Simulation summary

AuAgO₂ in Cmcm; SevenNet-0 (machine-learned potential); E_form: -0.05 eV atom⁻¹
Fe₃VO₆ in R3; PBEsol (remark: not the ground state); E_form: -1.53 eV atom⁻¹
Au₆P₃Te₂Se in Cm; PBEsol; E_form: 0.07 eV atom⁻¹
GaNi₂Zr₃ in P4/mmm; HSE06; E_form: -0.39 eV atom⁻¹
zinc cyanamide (ZnCN₂) in R3̄m; PBEsol; E_form: -0.05 eV atom⁻¹
CaCu₂Cl₄ in P4̄2m; r²SCAN+D3(BJ); E_form: -1.40 eV atom⁻¹
Ir₂ZrAs₂ in I4/mmm; TPSS (remark: doubtful: it includes the strain energy of another functional's geometry); E_form: -0.24 eV atom⁻¹
BaYCu2Ge2 in P-3m1; HSE06 (remark: doubtful: it includes the strain energy of another functional's geometry); E_form: -0.61 eV atom⁻¹
Zn₂Ti₆As in P6̄2m; PET-OMAD-S (machine-learned potential); E_form: -0.37 eV atom⁻¹
ZrW2Si6 in C222; HSE06; E_form: -0.37 eV atom⁻¹
FeTi₂Hf in Immm; PBEsol; E_form: -0.20 eV atom⁻¹
Cs3RbPd2H8 in P-4; PBEsol; E_form: -0.32 eV atom⁻¹
Cs4SSe in R-3m; LDA (remark: doubtful: it includes the strain energy of another functional's geometry); E_form: -1.16 eV atom⁻¹
Rh₅IrW₂ in Amm2; PET-OMat-S (machine-learned potential); E_form: -0.32 eV atom⁻¹
MoTa₂V in P4/mmm; RPA@r²SCAN (remark: doubtful: it includes the strain energy of another functional's geometry); E_form: -0.07 eV atom⁻¹
VTa₂Si₂ in P4/mbm; PET-OMAD-S (machine-learned potential); E_form: -0.62 eV atom⁻¹
BaCaSeS in P1; LDA; E_form: -2.14 eV atom⁻¹
ScYNaKS₄ in P2/m; SOGGA (remark: doubtful: it includes the strain energy of another functional's geometry); E_form: -1.76 eV atom⁻¹
ordered Sr₀.₅Ca₀.₅IrSi in P4mm; r2SCAN; E_form: -0.84 eV atom⁻¹
HfNa₂Rb₂S₄ in C222; r2SCAN; E_form: -1.54 eV atom⁻¹
ScLuLa₂O₆ in P6̄m2; MACE-MPA-0 (machine-learned potential); E_form: -3.42 eV atom⁻¹
ZrWS4 in P2/m; vdW-DF3-opt2 (remark: doubtful: it includes the strain energy of another functional's geometry); E_form: -1.15 eV atom⁻¹
PbTiScNaO₆ in R3; LDA; E_form: -2.64 eV atom⁻¹
arsenic triselenide (As₂Se₃) in P3̄m1; r²SCAN+D4; E_form: -0.09 eV atom⁻¹; vs experimental value: As2Se3 (phase not stated): formation enthalpy -24.5 kcal/mol (298 K)